Calculations on AgTaO2(SeO3) [Pbcm, no. 57] with r2SCAN meta-GGA yield an electron mass (along c) of 0.42 m_e, an electron mass (along b) of 2.3 m_e and an electron mass (along a) of 7.8 m_e.
With r2SCAN+rVV10 shifted to the HSE06 gap, we obtain for Ba2LaGaSe5 [Cmc21, no. 36] a refractive index at long wavelengths of 2.44, an electronic permittivity of 5.94, a refractive index at 589 nm of 2.66, a birefringence at long wavelengths of 0.072, a birefringence at 589 nm of 0.149 and an onset of direct absorption at 1 per μm of 1.93 eV.
With r2SCAN meta-GGA, we obtain for calcium pyrotantalate (Ca2Ta2O7) [P21, no. 4] a r2SCAN gap without the coupling of 3.93 eV.
Calculations on Ca2PtGeSi2 [Fmmm, no. 69] with r2SCAN meta-GGA yield a mean interband ε2 from 800 to 2500 nm of 20.
Calculations on ScTiRu2 [P4/mmm, no. 123] with r2SCAN meta-GGA yield an absorption of a small sphere in water (400 to 700 nm) of 9.0 μm²/μm³ and an absorption of a small sphere in water (700 to 1350 nm) of 6.1 μm²/μm³.
Calculations on In2Nb6VCl18 [R-3, no. 148] with r2SCAN+U shifted to the HSE06 gap yield a refractive index at 589 nm (across c) of 2.18 and a refractive index at 589 nm (along c) of 2.23.
Calculations on U2Ta6O19 [Cmcm, no. 63] with r2SCAN+U yield an electrons per atom (filled shells, O 2p) of 4.8 and a band centre from the valence band top (filled shells, O 2p) of -4.47 eV.
Calculations on Tb16B4Br23 [C2/m] with r2SCAN+rVV10 (remark: 4f levels left out) yield a net moment without 4f moments of 1 μB per formula unit, a magnetisation without 4f moments of 0.010 T and a spin polarisation at Fermi level percent without 4f moments of -81.
Calculations on Cs2PtTeO6 [P-3m1, no. 164] with r2SCAN shifted to the HSE06 gap yield a refractive index at long wavelengths of 1.87, an electronic permittivity of 3.50, a refractive index at 589 nm of 1.91, a birefringence at long wavelengths of 0.292, a birefringence at 589 nm of 0.327 and a Abbe number of 29.
With r2SCAN meta-GGA, we obtain for In(SeO3)F [P21/m, no. 11] a mean Bader basin volume (In) of 11.1 Å³, a mean Bader basin volume (Se) of 17.4 Å³, a mean Bader basin volume (O) of 15.0 Å³ and a mean Bader basin volume (F) of 16.6 Å³.
With r2SCAN meta-GGA, we obtain for La2Cu3InAl4 [P-4m2, no. 115] a resistivity times mean free path along worst axis of 28.6 ×10⁻¹⁶ Ω m².
Calculations on CuPdCl4 [P-1, no. 2] with HSE06 hybrid DFT yield a theoretical least direct gap of 2.56 eV.
With r2SCAN+rVV10, we obtain for Ga4GeSb2Se [I-42m] a gap slope with pressure of 70.0 meV/GPa, a theoretical gap slope with log volume of -4.04 eV, a theoretical least direct gap slope with log volume of -4.04 eV and a hydrostatic bulk modulus of 57.7 GPa.
With r2SCAN meta-GGA, we obtain for CsTaNiS3 [P21/m] an absorption of a small sphere in water (400 to 700 nm) of 9.0 μm²/μm³ and an absorption of a small sphere in water (700 to 1350 nm) of 3.6 μm²/μm³.
With r2SCAN meta-GGA, we obtain for PdAuBi [Cmcm, no. 63] a mean Bader basin volume (Pd) of 18.0 Å³, a mean Bader basin volume (Au) of 20.9 Å³ and a mean Bader basin volume (Bi) of 23.1 Å³.
With r2SCAN meta-GGA, we obtain for Au2PdGa [Fmmm] a reflectance (450 nm) of 53 %, a reflectance (550 nm) of 58 %, a reflectance (633 nm) of 66 % and a reflectance (650 nm) of 67 %.
With r2SCAN+U shifted to the HSE06 gap, we obtain for Li4CoRuO6 [C2, no. 5] a refractive index at long wavelengths of 2.31, an electronic permittivity of 5.35, a refractive index at 589 nm of 2.48, a birefringence at long wavelengths of 0.187, a birefringence at 589 nm of 0.233 and a Abbe number of 7.7.
With r2SCAN+rVV10, we obtain for Au2GaTa2Se4 [P3m1] a mean Bader charge (Au) of -0.34 e, a mean Bader charge (Ga) of 0.83 e, a mean Bader charge (Ta) of 1.57 e and a mean Bader charge (Se) of -0.82 e.
With HSE06 hybrid DFT, we obtain for Rb2Y2HfS6 [C2/m] a theoretical band gap of 3.00 eV.
With r2SCAN+rVV10, we obtain for CuSbAs2 [I-42d, no. 122] a states at the Fermi level per eV per atom of its element (Cu 3d) of 0.049, a states at the Fermi level per eV per atom of its element (Sb 5s) of 0.029, a states at the Fermi level per eV per atom of its element (Sb 5p) of 0.026, a states at the Fermi level per eV per atom of its element (As 4s) of 0.008 and a states at the Fermi level per eV per atom of its element (As 4p) of 0.11.
With r2SCAN meta-GGA, we obtain for AgCu5S4 [Pmmn] a formation energy of -0.19 eV/atom.
Calculations on La2PtZn3Ga4 [P-4m2, no. 115] with r2SCAN meta-GGA yield a field gradient Vzz (La) of -3.06 ×10²¹ V/m², a field gradient's asymmetry (La) of 0.97, a quadrupole coupling size (La) of 15.3 MHz and a highest NQR line (La) of 2.94 MHz.
Calculations on LiTl2Br3 [Pnma] with r2SCAN+rVV10 yield a mean Bader basin volume (Li) of 3.8 Å³, a mean Bader basin volume (Tl) of 31.7 Å³ and a mean Bader basin volume (Br) of 38.5 Å³.
With r2SCAN meta-GGA, we obtain for Al2CrS4 [Imma, no. 74] a mean Bader charge (Al) of 2.34 e, a mean Bader charge (Cr) of 1.26 e and a mean Bader charge (S) of -1.49 e.
Calculations on FeBr2·4H2O [P21/c, no. 14] with r2SCAN+U+rVV10 shifted to the HSE06 gap yield an onset of direct absorption at 1 per μm of 5.62 eV, a theoretical onset above band gap of 1.47 eV, an onset of direct absorption at 10 per μm of 5.91 eV, a direct absorption at 589 nm of 0.00 per μm and an efficiency of an ideal solar cell 0.5 μm thick by direct absorption of 0.0 %.
Calculations on V3Mn4Fe [P4/mmm, no. 123] with r2SCAN meta-GGA yield a mean Bader basin volume (V) of 11.5 Å³, a mean Bader basin volume (Mn) of 14.1 Å³ and a mean Bader basin volume (Fe) of 13.6 Å³.
Calculations on HgGaCl3 [P21] with r2SCAN+rVV10 yield an energy above hull of 7 meV/atom, a cohesive energy of 2.63 eV/atom, a density of 4.95 g/cm³ and a formation energy with spin-orbit coupling of -1.082 eV/atom.
Calculations on Cu3AsSeS3 [Cm] with HSE06+SOC yield an electron mass in the lightest direction of 0.28 m_e, an electron mass in the heaviest direction of 0.48 m_e, an electron density of states mass of 0.38 m_e, an effective density of conduction states at 300 K of 5.8e+18 per cm³, a hole mass of 0.60 m_e and a hole mass in the lightest direction of 0.38 m_e.
With r2SCAN meta-GGA, we obtain for Lu2Rh3Cd [P-3m1, no. 164] a mean Bader basin volume (Lu) of 13.3 Å³, a mean Bader basin volume (Rh) of 20.7 Å³ and a mean Bader basin volume (Cd) of 16.7 Å³.
With HSE06 hybrid DFT, we obtain for C14H13NO7 [P21] a theoretical least direct gap of 3.45 eV and a theoretical band gap with spin-orbit coupling of 3.38 eV.
With r2SCAN+U, we obtain for Cs2CuAuF8 [Immm] a quadrupole coupling size (Cu) of 118 MHz and a highest NQR line (Cu) of 59.2 MHz.
With r2SCAN meta-GGA, we obtain for Y2CuGa12 [P4/nbm] a resistivity times mean free path along worst axis of 41.4 ×10⁻¹⁶ Ω m².